## C on Si's site near the interface of nitrided SiO2 on the polar faces of 4H-SiC, d = 5.8 Å into 4H-SiC, interface 1, 4H-SiC (0001) (Si face)/nitrided SiO2
HISS results
remark: one site in one model; shallow levels aren't counted
favoured charge state with the Fermi energy at the 4H-SiC VBM: 1 e
equilibrium charge state at EF = EC in 4H-SiC: 0.00 e